{"formula": "BaY₂ZnSe₅", "sg": "I4/mcm", "xc": "hybrid DFT (HSE06)", "theoretical band gap [eV]": 1.38}